DFT results

Formula & Symmetry & Theory & Single-crystal elastic constant C44 [GPa] & Poisson's ratio from the Hill-averaged bulk and shear moduli & Speed of sound (longitudinal, polycrystalline) [km/s] & Polycrystalline shear wave velocity [km/s] & Debye temperature from elastic constants [K] \\
\hline
Sc6AlN7 & R-3m & PET-OMAD-S (machine-learned potential) & 147.5 & 0.190 & 9.640 & 5.964 & 888.0 \\